Crystal; Symmetry; Case; Method; Remark; Result
[AlMe2Cl]2 adsorbed on α-cristobalite SiO2(101) with 4.9 single silanols per nm²; -; 0.61 intact molecules per nm²; ωB97M-V//r2SCAN+rVV10; "the same calculation in r2SCAN+rVV10 missed its lab check; partly dissociated, with a bond stretched by over 18%"; E_slab+ads − E_slab − E_ads,free -0.95 eV
a-InGaZnO₄ (low density, 5.24 g/cc); -; "Zn atom (neighbours O at 1.81, 1.83 and 2.02 Å; nearest metal Ga at 3.02 Å; 2.45 Å from the defect) at an O vacancy (charge +1; the missing O was bonded to 1 Ga and 3 Zn; nearest metals Ga at 1.8 Å, Zn at 2.5 Å, Zn at 2.5 Å, Zn at 2.7 Å and Zn at 3.7 Å)"; LAK on r2SCAN geometries; "not checked against measurements; a learned potential made the glass; the isotropic part lacks core polarization; this form is never the stable one in HSE06"; "isotropic HFCC of ⁶⁷Zn -11.3 MHz; ⁶⁷Zn hyperfine tensor eigenvalue closest to zero -7.5 MHz; zinc-67 principal hyperfine parameter A of intermediate magnitude -11.4 MHz; ⁶⁷Zn hyperfine tensor eigenvalue of greatest magnitude -15.0 MHz"
elementary step CH₃CHCH₂* + * → CH₂CHCH₂* + H* on Co(0001); -; -; r2SCAN+rVV10//rev-vdW-DF2; the same calculation in rev-vdW-DF2 missed its lab check; "forward activation barrier from the adsorbed reactant 0.69 eV; saddle-point energy with respect to the gaseous reactant -0.66 eV"
the reaction SiH2Cl2* → SiH2Cl* + Cl* on Si-terminated CoSi2(111) precovered with 6.3 CH2CHCH2 per nm²; -; 1.12 nm² cell; RPBE//rev-vdW-DF2; "the layer rearranges into a higher form than its reference, and a lower one may exist; the search may have missed a lower arrangement of the layer; only an estimate, as no saddle converged"; saddle-point energy with respect to the gaseous reactant 8.76 eV
amorphous Si₃N₄ surface with 4.3 NH₂ nm⁻² and 4.3 NH nm⁻²; -; "reaction Mo(CO)6 → Mo(CO)5* + CO at a full inhibitor layer of trichloro(propyl)silane (bound by Si(nPr)Cl3 + H* → SiC3H7Cl2* + HCl; 2.6 per nm²), less one molecule per cell,, in-plane cell area 1.16 nm², pressure of the gas 10 Pa"; transition-state theory on r2SCAN+rVV10; "not checked against measurements; its edge-sharing tetrahedra may be unusually reactive; one patch of a glass that a learned potential made; the slab has a lower form; with estimated vibrations"; "Arrhenius E_a of the reaction from the adsorbed state at 250 °C 1.86 eV; log10 of the attempt frequency for reaction from the adsorbed state in s⁻¹ at 250 °C 12.2; log10 k_fwd (k_fwd in s⁻¹, adsorbed reactant) at 250 °C -5.6; log10 k_r (reverse reaction, k_r in s⁻¹) at 250 °C 6.7; log10 of the reaction probability per surface collision at 250 °C -18.1"
Si (elemental silicon); -; germanium-vacancy complex (V(Si)–Ge(Si)), charge state 0; DFT-r2SCAN; "such values missed their lab check; the ground state's spin is unsure; one k-point can split like atoms by about 0.3 eV; the frozen core may make Si's shifts 10 to 20% too large"; initial-state Si 2p core-level shift ΔE_B with respect to the perfect crystal for the atom at 5.0 Å from the defect centre -0.14 eV
bare RuAl(110); -; Ti atom (bonded to 4 O, and to Ru of the surface) of intact adsorbed Ti(OMe)4, coverage 1.00 per nm²; r2SCAN on r2SCAN+rVV10 geometries; -; "ground-state Bader charge of Ti 1.92 e; q_Bader(Ti) with the core hole (hole charge included) 1.58 e; screening electrons gained by the adsorbate with the core hole (Bader count, which overstates charge transfer) 1.12"
isolated Cu adatom on Cu(111) with 0.25 ML of Mo substituted into the surface layer; -; -; transition-state theory on r2SCAN+rVV10 with PBEsol's prefactor; "not checked against measurements; the added element's arrangement is assumed"; "hop frequency per pathway in the easiest direction at 25 °C 3.6e+06 s⁻¹; hop frequency per pathway in the easiest direction at 100 °C 5.4e+07 s⁻¹; hop frequency per pathway in the easiest direction at 250 °C 1.2e+09 s⁻¹; hop frequency per pathway in the easiest direction at 400 °C 6.4e+09 s⁻¹"
gaseous SiH2Cl2⁺; -; doublet, cation of: dichlorosilane (DCS); ωB97X-D3(BJ); -; "zero point energy (ZPE) 0.546 eV; lowest harmonic vibrational wavenumber 237 1/cm; maximum harmonic vibrational wavenumber 2399 1/cm"
gas-phase reaction Sn(OiPr)2 → SnH(OiPr) + Me2CO; -; -; PBE0-D3(BJ); "not checked against measurements; the saddle lies below the separated products"; "single-step enthalpy barrier at 298 K 102.4 kJ mol⁻¹; ΔS‡ (298 K, 1 bar), one step -7 J/(mol K)"
amorphous In-Ga-Zn oxide (In:Ga:Zn = 5:1:6); -; "Zn atom (bonded to 4 O; 3.64 Å from the defect) at an O vacancy holding one H (charge -1; as H on metal; the missing O was bonded to 2 In and 2 Zn; nearest metals In at 1.6 Å, In at 1.9 Å, In at 2.5 Å, Zn at 2.5 Å and Zn at 2.8 Å)"; DFT-r2SCAN; "such values missed their lab check; a learned potential made the glass; it may ionize in a larger cell; metals trap two of the electrons, and in HSE06 such forms are almost never as stable as charge +1; includes a lasting rearrangement of the glass"; "nuclear quadrupole coupling constant C_Q of ⁶⁷Zn 14.0 MHz; quadrupolar asymmetry parameter η_Q 0.61"
wurtzite GaN with Sb on 8.33% of the cation sites; -; stress-free, one quasi-random Ga44Sb4N48 cell, single domain; DFT-PBEsol; "not checked against measurements; the gap is narrow, which makes responses unsure"; "piezoelectric coefficient e33 0.02 C/m2; piezoelectric coefficient e31 0.02 C/m2; piezoelectric coefficient e15 -0.26 C/m2; effective piezoelectric stress coefficient e31,f of a clamped film 0.02 C/m2"
ordered Hf₀.₅Zr₀.₅O₂; Pc, No. 7; vacancy on the hafnium sublattice (V(Hf)), ordered alloy, lowest-energy configuration for each charge state; DD-r2SCAN; not checked against measurements; "trap level E_t − E_v (-2/-4) 2.23 eV; rate of change with pressure of E_T − E_V for the (-2/-4) level 17 meV/GPa; rate of change with pressure of E_C − E_T for the (-2/-4) level -3 meV/GPa"
surface reaction Al(CH₃CH(CH₂)CH₃)2Cl(ads) → Al(CH₃CH(CH₂)CH₃)2(ads) + Cl(ads) on IrAl(110) with mixed Al/Ir termination; -; -; harmonic transition-state theory on r2SCAN+rVV10//rev-vdW-DF2; "the same calculation in rev-vdW-DF2 missed its lab check on barriers; the saddle has no imaginary mode on a rigid slab; the saddle is mainly another motion than the bond's breaking"; "log10 of the reverse reaction rate per site in s⁻¹ at unit coverages and 300 °C 12.1; log10 of the reaction probability per incident gas molecule at 300 °C 0.0"
gas-phase dissociation HfF4(NCMe) → HfF4 + MeCN; -; NCMe: acetonitrile; PBE0-D3(BJ)//ωB97X-D3(BJ); not checked against measurements; bond dissociation energy at 0 K 0.78 eV
GaN (gallium mononitride); -; gallium-on-nitrogen antisite (Ga(N)), charge +4, atom: N with 5 Ga at 1.97 to 2.13 Å, 2.1 Å from the defect; r2SCAN ΔSCF; such values missed their lab check; "change in nitrogen 1s binding energy from its perfect-crystal value 2.04 eV; initial-state contribution to the N 1s core-level shift relative to the perfect crystal 2.40 eV; final-state contribution to the N 1s core-level shift relative to the perfect crystal -0.36 eV"
N_Mo in MoSi₂(101̄1) (hexagonal, Si termination, site depth 2.4 Å); -; N moves off-site on relaxation; rev-vdW-DF2; "this method missed its lab check on pure metals; metastable, as the impurity lies lower away from the site"; "N-on-Mo defect formation energy E_f (chemical potentials: gas-phase NH₃ − 3/2 H₂ for N, elemental solid for Mo) 3.10 eV; E_seg (vs. equivalent site 4.6 Å deep, negative when this site is preferred) -1.15 eV"
an O vacancy with added F near the interface of amorphous SiO2 on amorphous InGaZnO4 (model 2); -; 3.4 Å into the amorphous InGaZnO4 from interface 2; DFT-r2SCAN; "one site in one model; not checked against measurements"; E_b (positive if bound) vs. interstitial F 7.0 Å into amorphous InGaZnO₄, E_F at the conduction band minimum of amorphous InGaZnO₄ 2.20 eV
monoclinic hafnium(IV) oxide; -; nitrogen on the oxygen site adjacent to nitrogen on the oxygen site (N(O)–N(O)), charge +2, spin 1, on the O site with 3 Hf at a mean 2.08 Å and the O site with 3 Hf at a mean 2.08 Å, about C1 symmetry, nucleus: Hf with 5 O at 2.01 to 2.16 Å and 2 N at 2.22 to 2.35 Å, 2.22 Å from the atom with the most spin; DFT-HSE06; -; "Voronoi spin population of the atom 0.078 electrons; p-orbital spin population in the atom's PAW sphere 0.004 electrons; atomic d spin population ρ_d (PAW sphere) 0.063 electrons"
interstitial hydrogen in amorphous gallium zinc oxide (Ga:Zn = 5:1); -; -; HISS; "a learned potential made the glass; not checked against measurements; leaves out levels buried in the valence band; some of its traps are shallow in r2SCAN, and may ionise in a larger cell"; standard deviation over sites of the filled Kohn-Sham defect level (charge -1, as a hydroxyl beside two trapped electrons) 0.56 eV
glassy In₂O₃; -; In atom (bonded to 6 O at 2.05 to 2.25 Å), defect-free, melt-quenched sample 4; HSE06 on r2SCAN geometries; "such values missed their lab check, which had only other elements; a learned potential made the glass; the sign means little, as η is near 1"; C_Q(¹¹⁵In) 175 MHz
AlH₃I* → AlH₃* + I* on the Al-terminated Al₃Ta(110) surface; -; -; harmonic transition-state theory on RPBE//rev-vdW-DF2; -; "base-10 logarithm of the forward reaction rate constant in s⁻¹ at 200 °C 11.6; base-10 logarithm of the forward reaction rate constant in s⁻¹ at 300 °C 11.9; base-10 logarithm of the forward reaction rate constant in s⁻¹ at 400 °C 12.0; log10 of the reverse reaction rate per site in s⁻¹ at unit coverages and 300 °C 10.3"
In-Zn-O in the amorphous phase (In:Zn at. ratio 1:3); -; Zn atom (bonded to 4 O at 1.90 to 2.06 Å), defect-free, melt-quenched sample 1; LAK on r2SCAN geometries; "such values missed their lab check; a learned potential made the glass"; nuclear quadrupole coupling constant C_Q of ⁶⁷Zn 26.9 MHz
SiMe3(NMe2) adsorbed on Ge(100)-(2×1), with one Cl on each dimer atom; -; coverage 0.78 per nm², intact; HSE06-D3//r2SCAN+rVV10; not checked against measurements; E_slab+ads − E_slab − E_ads,free -0.49 eV